DFT results

CaTiF6 (001) surface (#225), slab thickness = 16.5 Å | r2SCAN+D3(BJ) | ionization potential: 9.89 eV
ordered In0.5Ga0.5N, (100)-oriented film, t_film ≈ 8 Å, surface ∥ parent {11-20}_hex, Y replacing the outermost In | HISS | ionization potential: 4.66 eV
Bi2Te3 (#160), nanosheet, 3 layers thick | HISS (remark: doubtful) | ionization potential: 5.52 eV [expt.: Bi2Te3 (R-3m): ionisation energy 5.3 eV (photoemission threshold)]
SnWMoS6, sheet | HSE12 (remark: doubtful: the k-mesh, or the interpolation on it, may be too coarse) | ionization potential: 6.57 eV
MgCuP (P63mc), (10-10) surface, 10.2 Å film | sX-LDA | ionization potential: 4.40 eV
MgAg2GeS4 (100) surface (#82), slab thickness = 11.3 Å | DFT (PBEsol) | ionization potential: 6.11 eV
BaCuBiSe3 (010) surface (#11), slab thickness = 6.2 Å | DFT (PBEsol) | ionization potential: 4.27 eV
Lu2CAt2 (P-3m1), sheet, 1 layer | HSE06+D3 | ionization potential: 4.70 eV
AgInZrTe3 (P21/m), (010) surface, 8.2 Å film | HISS | ionization potential: 5.44 eV
Sc3AuO6 (100) surface (#2), slab thickness = 12.7 Å | DFT-LDA | ionization potential: 5.93 eV
K2CdO2 (010) surface (#60), slab thickness = 6.1 Å | HISS (remark: doubtful: the cells may differ in a second way, such as a distortion that only some of them made, so their differences needn't come from the stated change) | ionization potential: 3.62 eV
InGaSe3 (010) surface (#9), slab thickness = 11.9 Å | HISS | ionization potential: 6.76 eV
Cs2SnCl2I2 (100) surface (#139), slab thickness = 11.1 Å | r2SCAN meta-GGA | ionization potential: 5.13 eV
ordered Mg0.5Hg0.5I, (11-20)-oriented film, thickness: approx. 8 Å, indexing: ordered cell | HISS | ionization potential: 5.34 eV
HfO2 (100) surface (#12), slab thickness = 10.3 Å | DFT-LDA | ionization potential: 7.26 eV
TlAt (001) surface (#225), slab thickness = 14.0 Å | HLE17 | ionization potential: 6.32 eV
Ag2HgGeSeTe3 (010) surface (#8), slab thickness = 8.9 Å | DFT (PBEsol) | ionization potential: 5.20 eV
Zr2SeTe3, sheet | r2SCAN meta-GGA | ionization potential: 5.02 eV
CaMg2AsSb (11-20) surface (#156), slab thickness = 6.7 Å | DFT-LDA | ionization potential: 4.70 eV
LaAuS2 (10-10) surface (#166), slab thickness = 7.7 Å | HSE06 hybrid DFT | ionization potential: 4.67 eV
Sr4PbS5 (I4/mmm), (100) surface, 6.3 Å film | HSE06 hybrid DFT | ionization potential: 4.04 eV
RbTiSe2 (C2/c), (001) surface, 11.0 Å film | DFT-LDA | ionization potential: 3.90 eV
BiSF, O_{S} in a sheet, 25% O doping | WC (remark: doubtful) | ionization potential: 6.92 eV
Zn2WO4 (C2/c), (001) surface, 8.7 Å film | WC (remark: doubtful: the cells may differ in a second way, such as a distortion that only some of them made, so their differences needn't come from the stated change) | ionization potential: 4.89 eV
HfSnO4 (P2/c), (010) surface, 11.5 Å film | mTASK | ionization potential: 7.15 eV
GaAl2AsSb2 (010) surface (#8), slab thickness = 8.5 Å | WC | ionization potential: 4.93 eV
NbGaF6 (001) surface (#225), slab thickness = 9.0 Å | DFT-LDA | ionization potential: 7.74 eV
AgSbS2 (100) surface (#62), slab thickness = 12.4 Å | HSE06 hybrid DFT | ionization potential: 6.09 eV
Li2SiO3 (110) surface (#36), slab thickness = 4.7 Å | HSE06@PBE | ionization potential: 6.92 eV
CaAlSiN3 (100) surface (#4), slab thickness = 14.7 Å | r2SCAN+D3(BJ) | ionization potential: 3.75 eV
pyrite-type PtN2 (001) surface, slab thickness = 7.2 Å | HLE17 | ionization potential: 6.30 eV
Cd2ZnS2Te (010) surface (#8), slab thickness = 6.2 Å | r2SCAN+SOC | ionization potential: 5.80 eV